Computed values

Compound, System, Method, Remark, Stacking energy relative to AbA BaC [meV per unit cell], vdW gap d_vdW (atomic plane to atomic plane) [Å]
an antiparallel bilayer of CdI2-type ZnCl2 on H-MoTe2 in AbA AcB stacking, "sites lettered from the bottom, anions in capitals, strained to a common lattice", optB86b-vdW, not checked against measurements; sensitive to the choice of valence shells, 54.84, 3.889
antiparallel bilayer of HfS2 on H-MoTe2 in AbA CbA stacking, "stacking listed bottom to top, anions in uppercase, layers strained to a common in-plane lattice constant", optB86b-vdW, "not checked against measurements; rough, as the gap is nearly or fully closed; sensitive to the choice of valence shells", -13.77, 3.163